Computed values

PBE0-D3(BJ)//ωB97X-D3(BJ) gives gaseous Sb(NEtMe)2(OH) (name: bis(ethylmethylamido)(hydroxo)antimony) (remark: not checked against measurements; the ion is at best metastable) an EA_adiab of -0.04 eV and a vertical detachment energy (VDE) of the anion of 1.29 eV.